Computed values

Compound	Symmetry	Case	Functional	Result
rutile germanium(IV) oxide	-	osmium atom occupying a germanium lattice site, charge +2, atom: Ge with 6 O at 1.83 to 1.98 Å, 3.5 Å from the defect	r²SCAN	ground-state Bader charge of Ge 2.59 e; Bader charge difference Δq of Ge (defective minus pristine crystal) 0.01 e
cadmium(II) telluride	-	germanium atom occupying a cadmium lattice site, charge +2, atom: Ge with 4 Te at 2.66 Å, part of the defect	r²SCAN	ground-state Bader charge of Ge 0.50 e
diamond-cubic Ge	Fd-3m	Si on Ge's site next to interstitial Li, at the measured lattice, charge +1, atom: Ge with 3 Ge at 2.44 to 2.50 Å, 1 Si at 2.45 Å and 1 Li at 2.53 Å, 2.4 Å from the defect	r²SCAN	ground-state Bader charge of Ge -0.21 e; Bader charge difference Δq of Ge (defective minus pristine crystal) -0.21 e